Calculated properties

Calculations on perovskite NaMoO$_{3}$ with DFT (r2SCAN) yield a min. plasma freq. over all directions of 5.21 eV, a largest principal value of the plasma frequency tensor of 5.21 eV, an rms Fermi velocity of 7.60 10⁵ m/s, a product of bulk resistivity and electron mean free path of 13.7 10⁻¹⁶ Ω m², a resistivity × electron MFP, best axis of 13.7 10⁻¹⁶ Ω m² and a resistivity × electron MFP, worst axis of 13.7 10⁻¹⁶ Ω m².